{"formula": "Si3(BO3)4", "sg": "I-43d", "xc": "r2SCAN meta-GGA", "calculated density [g/cm^3]": 2.02, "formation energy with respect to competing phases [meV per atom]": 28, "atomization energy per atom [eV/atom]": 6.58}